Simulation summary

We ran PET-OMat-S (machine-learned potential) on YSc3Si6Ge6 in Cm and found that its shear modulus (Hill average) is 51.22 GPa, its Young's modulus (Hill average) is 126.7 GPa, its highest zone-centre vibration of the computed cell is 398.1 cm⁻¹, its energy of mixing from Y2Si3Ge3 and Sc2Si3Ge3 in the C2/m structure is 8.275 meV/atom, its Poisson's ratio (Hill average) is 0.237 and its longitudinal speed of sound in a polycrystal is 5.634 km/s.
We ran MEAM (force field) on MnFe3Co2 in #65 and found that its shear modulus (Hill average) is 77.14 GPa, its Young's modulus (Hill average) is 204.1 GPa, its Poisson's ratio (Hill average) is 0.323, its longitudinal speed of sound in a polycrystal is 6.037 km/s, its transverse speed of sound in a polycrystal is 3.086 km/s and its elastic Debye temperature is 454.4 K.
We ran rVV10 on Cu3Al2InSe6 in #5 and found that its shear modulus (Hill average) is 15.00 GPa, its Young's modulus (Hill average) is 38.73 GPa, its highest zone-centre vibration of the computed cell is 346.4 cm⁻¹, its energy of mixing from CuAlSe2 and CuInSe2 in the P-4m2 structure is -9.248 meV/atom and its Poisson's ratio (Hill average) is 0.291.
We ran PET-MAD-S 1.6 (machine-learned potential) on Ti3MoRh in Cmcm and found that its shear modulus (Hill average) is 63.98 GPa, its Young's modulus (Hill average) is 167.7 GPa, its Poisson's ratio (Hill average) is 0.310, its longitudinal speed of sound in a polycrystal is 5.658 km/s, its transverse speed of sound in a polycrystal is 2.967 km/s and its elastic Debye temperature is 395.0 K.
We ran PET-OMat-S (machine-learned potential) on Ca4CdAg3 in Im-3m and found that its shear modulus (Hill average) is 15.31 GPa, its Young's modulus (Hill average) is 39.88 GPa, its highest zone-centre vibration of the computed cell is 183.4 cm⁻¹, its energy of mixing from CaAg and CaCd in the Pm-3m structure is 16.24 meV/atom, its Poisson's ratio (Hill average) is 0.302 and its longitudinal speed of sound in a polycrystal is 3.408 km/s.
When Cd2ZnS2Te in Cm is calculated with Stillinger-Weber (force field), the shear modulus (Hill average) is 32.28 GPa, the Young's modulus (Hill average) is 82.89 GPa, the Poisson's ratio (Hill average) is 0.284, the longitudinal speed of sound in a polycrystal is 4.548 km/s, the transverse speed of sound in a polycrystal is 2.497 km/s and the elastic Debye temperature is 280.6 K.
When CsRb3Ni2Bi4 in Amm2 is calculated with PET-OMat-S+D3(BJ) (machine-learned potential), the shear modulus (Hill average) is 10.53 GPa, the Young's modulus (Hill average) is 26.16 GPa, the highest zone-centre vibration of the computed cell is 238.0 cm⁻¹, the energy of mixing from Cs2NiBi2 and Rb2NiBi2 in the Cmcm structure is -3.220 meV/atom, the Poisson's ratio (Hill average) is 0.242 and the longitudinal speed of sound in a polycrystal is 2.194 km/s.
When CsKMgPb in #11 is calculated with GGA-PBEsol, the shear modulus (Hill average) is 6.31 GPa, the Young's modulus (Hill average) is 16.00 GPa and the Poisson's ratio (Hill average) is 0.268.
We ran GGA-PBEsol on KCd2F5 in Immm and found that its shear modulus (Hill average) is 21.53 GPa, its Young's modulus (Hill average) is 57.61 GPa, its Poisson's ratio (Hill average) is 0.338, its longitudinal speed of sound in a polycrystal is 4.147 km/s and its transverse speed of sound in a polycrystal is 2.052 km/s.
We ran PET-MAD-S 1.6 (machine-learned potential) on Sr2Pd2Bi3 in C2/m and found that its shear modulus (Hill average) is 18.13 GPa, its Young's modulus (Hill average) is 48.35 GPa, its Poisson's ratio (Hill average) is 0.334, its longitudinal speed of sound in a polycrystal is 2.890 km/s, its transverse speed of sound in a polycrystal is 1.444 km/s and its elastic Debye temperature is 159.4 K.
We ran PET-OMat-S (machine-learned potential) on Zr2Ag3 in #129 and found that its shear modulus (Hill average) is 39.68 GPa, its Young's modulus (Hill average) is 105.6 GPa, its elastic constant C11 is 125.9 GPa, its elastic constant C12 is 101.5 GPa, its elastic constant C13 is 81.88 GPa and its elastic constant C33 is 153.4 GPa.
We ran MACE-MPA-0 (machine-learned potential) on HfNbCSn in #186 and found that its shear modulus (Hill average) is 93.24 GPa, its Young's modulus (Hill average) is 238.0 GPa, its elastic constant C11 is 298.1 GPa, its elastic constant C12 is 129.1 GPa, its elastic constant C13 is 109.2 GPa and its elastic constant C33 is 304.4 GPa.
We ran PET-OMat-S (machine-learned potential) on zinc-blende magnesium monosulfide and found that its shear modulus (Hill average) is 19.55 GPa, its Young's modulus (Hill average) is 52.48 GPa, its elastic constant C11 is 70.45 GPa, its elastic constant C12 is 47.74 GPa, its elastic constant C44 is 28.14 GPa and its Poisson's ratio (Hill average) is 0.342.
When Rb2SrZn2Se3S in #8 is calculated with MACE-MPA-0 (machine-learned potential), the shear modulus (Hill average) is 10.94 GPa, the Young's modulus (Hill average) is 27.80 GPa, the highest zone-centre vibration of the computed cell is 213.6 cm⁻¹, the energy of mixing from Rb2SrZn2S4 and Rb2SrZn2Se4 in the C2/m structure is 9.711 meV/atom, the Poisson's ratio (Hill average) is 0.271 and the longitudinal speed of sound in a polycrystal is 2.930 km/s.
We ran GGA-PBEsol on AgHg2AlS4 in #121 and found that its shear modulus (Hill average) is 17.97 GPa, its Young's modulus (Hill average) is 49.45 GPa, its elastic constant C11 is 82.79 GPa, its elastic constant C12 is 59.76 GPa and its elastic constant C13 is 59.05 GPa.
We ran HSE06 on chalcopyrite magnesium silicon diphosphide in #122 and found that its shear modulus (Hill average) is 38.20 GPa, its Young's modulus (Hill average) is 98.94 GPa, its elastic constant C11 is 131.6 GPa, its elastic constant C12 is 55.70 GPa, its elastic constant C13 is 67.17 GPa and its elastic constant C33 is 89.90 GPa.
We ran MACE-MPA-0 (machine-learned potential) on Cs2IrCl4Br2 in #139 and found that its shear modulus (Hill average) is 4.71 GPa, its Young's modulus (Hill average) is 11.91 GPa, its elastic constant C11 is 18.44 GPa, its elastic constant C12 is 4.98 GPa, its elastic constant C13 is 5.27 GPa and its elastic constant C33 is 10.43 GPa.
We ran CHGNet 0.3.0 (machine-learned potential) on WInO4 in #88 and found that its shear modulus (Hill average) is 44.54 GPa, its Young's modulus (Hill average) is 121.2 GPa, its elastic constant C11 is 159.9 GPa, its elastic constant C12 is 127.7 GPa, its elastic constant C13 is 121.8 GPa and its elastic constant C33 is 270.2 GPa.
When Ba3SrTa2O9 in #164 is calculated with r²SCAN, the shear modulus (Hill average) is 59.41 GPa, the Young's modulus (Hill average) is 150.8 GPa, the elastic constant C11 is 216.8 GPa, the elastic constant C12 is 77.16 GPa, the elastic constant C13 is 77.15 GPa and the elastic constant C33 is 122.0 GPa.
When Yb2CoNi3Si4 in #21 is calculated with MACE-MPA-0 (machine-learned potential), the shear modulus (Hill average) is 58.80 GPa, the Young's modulus (Hill average) is 149.1 GPa, the highest zone-centre vibration of the computed cell is 350.9 cm⁻¹, the energy of mixing from YbNi2Si2 and YbCo2Si2 in the I4/mmm structure is -0.163 meV/atom, the Poisson's ratio (Hill average) is 0.268 and the longitudinal speed of sound in a polycrystal is 4.933 km/s.
We ran PET-OMat-S (machine-learned potential) on Y2ZrP3 in I4/mmm and found that its shear modulus (Hill average) is 62.19 GPa, its Young's modulus (Hill average) is 153.8 GPa, its elastic constant C11 is 172.5 GPa, its elastic constant C12 is 88.96 GPa, its elastic constant C13 is 27.84 GPa and its elastic constant C33 is 242.9 GPa.
We ran SevenNet-0 (machine-learned potential) on MgY2GeO6 in R-3 and found that its shear modulus (Hill average) is 63.92 GPa, its Young's modulus (Hill average) is 165.4 GPa, its elastic constant C11 is 262.6 GPa, its elastic constant C12 is 118.2 GPa, its elastic constant C13 is 57.98 GPa and its elastic constant C33 is 224.3 GPa.
When Ca2Zn3In in #8 is calculated with MACE-MPA-0 (machine-learned potential), the shear modulus (Hill average) is 22.06 GPa, the Young's modulus (Hill average) is 56.18 GPa, the Poisson's ratio (Hill average) is 0.273, the longitudinal speed of sound in a polycrystal is 3.864 km/s, the transverse speed of sound in a polycrystal is 2.158 km/s and the elastic Debye temperature is 252.1 K.
We ran WC on LiScPdGe in #216 and found that its shear modulus (Hill average) is 53.64 GPa, its Young's modulus (Hill average) is 138.2 GPa, its elastic constant C11 is 142.9 GPa and its elastic constant C12 is 91.73 GPa.